orthorhombic ScZrPd₂ in Cmcm
functional: r2SCAN
wavelength of the reflectance dip: 390 nm
reflectance at the local minimum of the reflection spectrum: 33 %